Computed values

- Hf₃AlC₂ MAX phase: r2SCAN surface energy of the lowest termination of the easiest face at the C-rich limit 1.97 J/m², work function of the lowest termination of the easiest face at the C-rich limit 4.28 eV
- MnVO₄ in #74, (001) surface, on: anion: r2SCAN+U adsorption energy of H on an anion -0.95 eV
- Ca₁₆Mo₁₅SiO₄₈ in #2: r2SCAN+U bulk modulus 181 GPa
- Li2CdSiSe4 in I-4: r2SCAN+rVV10 magnetic moment 0.00 μB/atom